Simulation summary

RhCo7 (C2/m) (+2% uniaxial strain along [001]) was studied in PET-OMat-S (machine-learned potential), where its average volume per atom equals 11.5 Å^3/atom.

Within DFT-PBE, BaHf$_2$O$_6$Pb (P4/mmm) (remark: doubtful) is found to have a hole effective mass m$_h$* harmonically averaged over directions of 1.749 m_e.

AuPd (R-3m) (+1% (0001) biaxial strain) was studied in PET-MAD-S 1.6 (machine-learned potential), where its average volume per atom equals 16.4 Å^3/atom.

Within DFT-PBEsol, CSZr$_2$ MAX phase (P6$_3$/mmc) (at a pressure of 2.5 GPa) is found to have an a-axis length of 3.372 Å, a c-axis length of 12.06 Å, a crystallographic density D$_x$ of 6.334 g/cm3, an average nearest-neighbour interatomic distance of 2.386 Å, a shortest C–neighbor distance in the first coordination shell of 2.300 Å and a first-shell C bond distance (max.) of 2.300 Å. Measurements on CSZr2 (MAX phase, P63/mmc) at ambient pressure find a = 3.4, c = 12.13 Å. Measurements on CSZr2 (P63/mmc) at ambient pressure find a density of 6.2 g/cm³ (theoretical density from lattice parameters).

rutile-type IrO$_2$ (uniaxially strained by -1% along [001]) was studied in DFT (r2SCAN), where its ⟨ε$_⊥$⟩ equals 0.350 %.

Mg$_4$Se$_9$Ta$_2$ (P-3c1) was studied in MACE-MPA-0 (machine-learned potential), where its formation energy per atom equals -0.89 eV atom⁻¹.

Within DFT-PBEsol, Co$_6$Ga$_2$Mn$_3$Sb (P-3m1) (remark: doubtful: it includes the strain energy of another functional's geometry) is found to have a formation energy per atom of -0.19 eV atom⁻¹.

Within DFT-PBEsol, ZrGe4SiN8 (R3m) is found to have a crystallographic density D$_x$ of 5.993 g/cm3, an average nearest-neighbour interatomic distance of 1.932 Å, an a-axis length of 5.908 Å, a c-axis length of 14.35 Å and an average nearest-neighbor distance at the 4-coordinate Zr site of 2.016 Å.

A sheet of In2TeSe (+2% biaxial strain in its plane) was studied in SCAN, where its E$_{vac}$ − E$_{VBM}$ equals 5.40 eV.

Within DFT-PBE, ordered Ga$_{1.5}$Al$_{0.5}$O$_3$ (R3) is found to have an average electron effective mass of 0.26 m_e.

Within DFT (r2SCAN), Mn$_2$NiPt (P4/mmm) (remark: not the ground state) is found to have a N(E) within ~0.2 eV of E$_F$ of 0.315 states/eV per atom, a mean carrier speed at the Fermi energy of 7.654 10⁵ m/s, a spin polarization ratio near the Fermi energy of -3.24 % and a largest atomic spin magnetic moment of 3.934 μB.

Within r2SCANh, HfS$_2$Se$_2$Zr (P3m1) (+1.2% (0001) biaxial strain) is found to have a calculated lowest direct band-gap energy E$_{dir}$ of 1.939 eV.

Within PET-OMAD-S (machine-learned potential), AgAu$_3$Sn$_4$ (R3) (+1% (0001) biaxial strain) is found to have a strain-induced change in total energy of 1.127 meV/atom and an average in-plane stress (σ$_{xx}$ + σ$_{yy}$)/2 (tensile > 0) of 0.797 GPa.

GaSb was studied in DFT-PBEsol, where its average volume per atom equals 28.5 Å^3/atom.

AlAs$_3$Ga$_2$ (P3m1) (ε$_{biax}$ = +2.4% in the (0001) plane, all other strains zero) was studied in GLLB-SC, where its hole effective mass m$_h$* harmonically averaged over directions equals 0.194 m_e.

Within PBE+D3(BJ), GeSe$_6$Sn$_2$ (P-31m) (at a pressure of 3 GPa) is found to have a volumetric change of -7.817 %.

LiNaCo2O4 (C2/m) was studied in DFT-PBEsol, where its crystallographic density D$_x$ equals 5.084 g/cm3, its average nearest-neighbour interatomic distance equals 1.974 Å, its a-axis length equals 9.909 Å, its b-axis length equals 2.855 Å, its c-axis length equals 4.957 Å and its conventional unit cell angle β equals 99.43 deg.

Within DFT-PBEsol, CoNiRuSi$_6$ (P3m1) (uniaxially strained by -1% along [1-100]) is found to have an average volume per atom of 13.3 Å^3/atom.

Within DFT-PBE, CHf$_4$N$_2$ (I-4m2) (uniaxially strained by -2.25% along [110]) is found to have a ⟨ε$_⊥$⟩ of 0.699 %.

ZnCuRh4O8 (F-43m) (-3.6% biaxial strain in the (111) plane) was studied in DFT-PBE, where its a-axis length equals 8.535 Å, its crystallographic density D$_x$ equals 7.171 g/cm3, its average nearest-neighbour interatomic distance equals 2.011 Å, its shortest Zn–neighbor distance in the first coordination shell equals 1.985 Å and its first-shell Zn bond distance (max.) equals 2.010 Å.

CuPt-ordered GaP$_{0.5}$As$_{0.5}$ (uniaxially strained by +1.5% along [0001]) was studied in DFT-PBE, where its ⟨ε$_⊥$⟩ equals -0.245 %.

ordered ZnS$_{0.8}$Se$_{0.2}$ (I-4m2) (+1.2% (001) biaxial strain) was studied in DFT-PBEsol, where its average volume per atom equals 20.0 Å^3/atom.

Within SevenNet-0 (machine-learned potential), ordered IrGe$_{0.25}$Si$_{0.75}$ (R3) is found to have a formation energy per atom of -0.53 eV atom⁻¹.

Within DFT (LDA), BN$_3$Sc$_2$ (P-3m1) (remark: doubtful: the cell is unstable against strain in DFT) is found to have an elastic constant C$_{11}$ of 180.2 GPa, an elastic constant C$_{12}$ of 438.7 GPa, an elastic constant C$_{13}$ of 136.0 GPa, an elastic constant C$_{33}$ of 502.6 GPa and an elastic constant C$_{44}$ of -26.26 GPa.

HfPtS$_4$ (P2/m) (-2.4% (100) biaxial strain) was studied in HSE06@PBE, where its calculated band gap equals 1.20 eV.

Within DFT-PBEsol, O$_3$SnZn (R32) (geometry optimized from trigonal R32) is found to have an a-axis length of 5.278 Å, a c-axis length of 14.22 Å, a crystallographic density D$_x$ of 6.740 g/cm3, an average nearest-neighbour interatomic distance of 2.033 Å and a closest interatomic contact involving tin of 2.041 Å.

monoclinic In₂GaAlN₄ (P2₁, No. 4) was studied in PET-MAD-S 1.6 (machine-learned potential), where its average volume per atom equals 13.0 Å^3/atom.

NbW (Pm-3m) (at a pressure of 16 GPa) was studied in DFT (LDA) (remark: without LO-TO splitting), where its highest phonon wavenumber at q = 0 (without LO–TO splitting) equals 261 cm⁻¹.

Within DFT-PBE, ordered Al$_{0.5}$Ga$_{0.5}$ (P4/mmm) (at a pressure of 6 GPa) is found to have a volumetric change of -7.515 %.

MoNbS$_4$ (P-6m2) (+4.5% (0001) biaxial strain) was studied in GFN1-xTB (tight binding), where its N(E) within ~0.2 eV of E$_F$ equals 0.803 states/eV per atom, its strain-induced change in total energy equals 33.79 meV/atom and its average in-plane stress (σ$_{xx}$ + σ$_{yy}$)/2 (tensile > 0) equals 6.444 GPa.

Within WC, B3PAs2 (Imm2) is found to have a hole effective mass m$_h$* harmonically averaged over directions of 0.260 m_e.

Within LAK, tetragonal double perovskite CdO$_6$Sr$_2$W (at a pressure of 10 GPa) is found to have an average volume per atom of 13.2 Å^3/atom.